First-principles data

According to r²SCAN, FeMnO₃ in R3c (at 6 GPa) (remark: doubtful) has a density of states within about 0.2 eV of the Fermi energy of 0.763 states/eV per atom and a spin polarization near E_F of -29.39 %.
At the GGA-PBE level, BiInAu₂Co in P3m1 shows a density of states within about 0.2 eV of the Fermi energy of 0.877 states/eV per atom, a spin polarization near E_F of -51.62 % and a maximum local spin moment of 1.748 μB.